Calculated properties

* cadmium carbodiimide (No. 166), vanadium incorporated on the Cd sublattice, 25% V-doped: GGA-PBEsol calculated gap between filled and empty levels 0.000 eV
* SrTiVO5 (strontium titanium vanadium oxide) (No. 15), La_Sr, site fraction 1/4: TASK density of states within about 0.4 eV of the Fermi level 0.209 states/eV per atom, spin polarisation near the Fermi level 98.53 %, net spin moment of the cell 5 μB, largest spin moment on one atom 1.181 μB